- Mg5PbNb2Ir8 (Fmm2), close pair: r2SCAN minimum Pb–Pb separation 3.296 Å
- Ca4O16PbY7 (Cm), two dopants in close proximity: HSE06 minimum Pb–Pb separation 3.465 Å
- ordered Y6PbAs3.5Sb3.5 (R-3), dopants on mutually distant sites: r2SCAN minimum Pb–Pb separation 7.356 Å